cristobalite-like GeSe2 in I-42d
functional: r2SCAN+rVV10 and r2SCAN
remark: signs depend on the cell's orientation
piezoelectric strain coefficient (d14): -1.7 pC/N
piezoelectric strain coefficient (d36): 10.1 pC/N

Lu4Zr3O12 in P1
functional: r2SCAN
remark: signs depend on the cell's orientation
piezoelectric strain coefficient (d11): -0.1 pC/N
piezoelectric strain coefficient (d12): 0.4 pC/N
piezoelectric strain coefficient (d13): -0.5 pC/N
piezoelectric strain coefficient (d14): 0.2 pC/N
piezoelectric strain coefficient (d15): 1.1 pC/N
piezoelectric strain coefficient (d16): 0.0 pC/N

monoclinic Ba2NbO(PO4)2F in P2_1, No. 4
functional: r2SCAN
remark: signs depend on the cell's orientation
piezoelectric strain coefficient (d14): 0.7 pC/N
piezoelectric strain coefficient (d16): 0.6 pC/N
piezoelectric strain coefficient (d21): 0.4 pC/N
piezoelectric strain coefficient (d22): -1.0 pC/N
piezoelectric strain coefficient (d23): 0.4 pC/N
piezoelectric strain coefficient (d25): -0.9 pC/N

hexagonal sodium manganese selenide Na6MnSe4 in P6_3mc, No. 186
functional: r2SCAN+rVV10 and HSE06
remark: signs depend on the cell's orientation
piezoelectric strain coefficient (d15): 9.8 pC/N
piezoelectric strain coefficient (d31): 5.2 pC/N
piezoelectric strain coefficient (d33): -13.6 pC/N

BaAl4Se7 in Pc
functional: r2SCAN+rVV10 and r2SCAN
remark: signs depend on the cell's orientation
piezoelectric strain coefficient (d31): -0.3 pC/N
piezoelectric strain coefficient (d32): -4.3 pC/N
piezoelectric strain coefficient (d33): 5.6 pC/N
piezoelectric strain coefficient (d35): 15.1 pC/N

triclinic barium molybdenum oxide Ba2MoO5 in P1, No. 1
functional: r2SCAN
remark: signs depend on the cell's orientation
piezoelectric strain coefficient (d31): -0.1 pC/N
piezoelectric strain coefficient (d32): 0.1 pC/N
piezoelectric strain coefficient (d33): 0.0 pC/N
piezoelectric strain coefficient (d34): 0.0 pC/N
piezoelectric strain coefficient (d35): -0.1 pC/N
piezoelectric strain coefficient (d36): 1.0 pC/N

trigonal magnesium aluminate in P3m1, No. 156
functional: r2SCAN
remark: signs depend on the cell's orientation
piezoelectric strain coefficient (d15): -0.3 pC/N
piezoelectric strain coefficient (d22): -0.4 pC/N
piezoelectric strain coefficient (d31): -0.1 pC/N
piezoelectric strain coefficient (d33): 0.3 pC/N

Y2Cu2O5 in Pna21
functional: r2SCAN and HSE06
remark: signs depend on the cell's orientation
piezoelectric strain coefficient (d15): -0.1 pC/N
piezoelectric strain coefficient (d24): -0.2 pC/N
piezoelectric strain coefficient (d31): 0.7 pC/N
piezoelectric strain coefficient (d32): 0.1 pC/N
piezoelectric strain coefficient (d33): 0.0 pC/N

monoclinic germanium dioxide in C2, No. 5
functional: r2SCAN
remark: signs depend on the cell's orientation
piezoelectric strain coefficient (d34): 8.4 pC/N
piezoelectric strain coefficient (d36): 2.5 pC/N

monoclinic sodium niobium sulfide NaNbS6 in Cc, No. 9
functional: r2SCAN
remark: signs depend on the cell's orientation
piezoelectric strain coefficient (d31): 14.0 pC/N
piezoelectric strain coefficient (d32): -7.2 pC/N
piezoelectric strain coefficient (d33): -2.3 pC/N
piezoelectric strain coefficient (d35): -5.1 pC/N

monoclinic CaLaGa3OS6 in P2_1, No. 4
functional: r2SCAN
remark: signs depend on the cell's orientation
piezoelectric strain coefficient (d14): 2.2 pC/N
piezoelectric strain coefficient (d16): -1.6 pC/N
piezoelectric strain coefficient (d21): -1.3 pC/N
piezoelectric strain coefficient (d22): -0.1 pC/N
piezoelectric strain coefficient (d23): -0.6 pC/N
piezoelectric strain coefficient (d25): 5.2 pC/N

beta-SeO2 in Pmc21
functional: r2SCAN+rVV10 and r2SCAN
remark: signs depend on the cell's orientation
piezoelectric strain coefficient (d15): 55.6 pC/N
piezoelectric strain coefficient (d24): 21.2 pC/N
piezoelectric strain coefficient (d31): 2.8 pC/N
piezoelectric strain coefficient (d32): -13.7 pC/N
piezoelectric strain coefficient (d33): 36.8 pC/N

KNdGeS4 in P21
functional: r2SCAN+rVV10 and r2SCAN
remark: signs depend on the cell's orientation
piezoelectric strain coefficient (d14): -0.8 pC/N
piezoelectric strain coefficient (d16): -3.4 pC/N
piezoelectric strain coefficient (d21): 1.4 pC/N
piezoelectric strain coefficient (d22): 8.5 pC/N
piezoelectric strain coefficient (d23): -5.1 pC/N
piezoelectric strain coefficient (d25): 0.0 pC/N

tetragonal BaSe2S in P-42_1m, No. 113
functional: r2SCAN+rVV10 and r2SCAN
remark: signs depend on the cell's orientation
piezoelectric strain coefficient (d14): -12.2 pC/N
piezoelectric strain coefficient (d36): -9.6 pC/N

hexagonal YInSeS in P-6m2, No. 187
functional: r2SCAN+rVV10 and r2SCAN
remark: signs depend on the cell's orientation
piezoelectric strain coefficient (d22): -2.9 pC/N

triclinic lanthanum molybdenum oxide La3Mo2O10 in P1, No. 1
functional: r2SCAN+U and HSE06
remark: signs depend on the cell's orientation
piezoelectric strain coefficient (d21): -0.3 pC/N
piezoelectric strain coefficient (d22): 5.1 pC/N
piezoelectric strain coefficient (d23): 0.5 pC/N
piezoelectric strain coefficient (d24): -0.9 pC/N
piezoelectric strain coefficient (d25): -0.1 pC/N
piezoelectric strain coefficient (d26): 9.8 pC/N